Calculations on the etch step (*O)3Si(CH3) + HF(g) → (*O)2SiF(CH3) + *OH (HF breaking the Si-O back bond) on (101) surface of α-cristobalite SiO2 with a single-silanol density of 4.9 nm⁻² (in-plane cell area of 1.63 nm²) with r2SCAN+rVV10 (remark: charges from the smooth valence density) yield a net Bader charge on the atoms originating from the gas at the transition state of -0.12 e and a Bader charge summed over all atoms from the incoming gas in the adsorbed-product configuration of -0.13 e.